According to hybrid DFT (HSE06), a regular Si-O bond near the interface of orthorhombic Hf0.5Zr0.5O2(100) on amorphous SiO2 (0.6 Å into the amorphous SiO2 from interface 1, total charge 0, reaction: Si-O + HCl → Si-Cl + H-O) (remark: one path at one site in one model; not checked against measurements) has an initial-state energy, EIS, with the lone neutral site and HCl in the gas phase as the energy zero of -0.03 eV, a transition-state energy relative to the isolated neutral site and gas-phase HCl of 3.02 eV and a relative energy of the final state (zero: separated neutral site and HCl gas molecule) of 0.96 eV. At the DFT (r2SCAN) level, an intact Si-O bond near the interface of m-HfO2(001) on amorphous SiO2 (0.6 Å into the amorphous SiO2 from interface 1, total charge 0, reaction: Si-O + HCl → Si-Cl + H-O) (remark: one path at one site in one model; the bonds that change differ from those named; an end point may not be fully relaxed; not checked against measurements) shows an initial-state energy, EIS, with the lone neutral site and HCl in the gas phase as the energy zero of -0.09 eV, a transition-state energy relative to the isolated neutral site and gas-phase HCl of 1.96 eV and a relative energy of the final state (zero: separated neutral site and HCl gas molecule) of 1.26 eV. At the r2SCAN+rVV10 level, an intact Si-N bond near the interface of nitrided SiO2 on Si(001) (1.5 Å into the amorphous SiO2 from interface 1, total charge 0, reaction: Si-N + HCl → Si-Cl + H-N) (remark: one path at one site in one model; may include a change elsewhere in the stack; not checked against measurements) shows an initial-state energy, EIS, with the lone neutral site and HCl in the gas phase as the energy zero of 0.49 eV, a transition-state energy relative to the isolated neutral site and gas-phase HCl of 3.30 eV and a relative energy of the final state (zero: separated neutral site and HCl gas molecule) of 1.02 eV.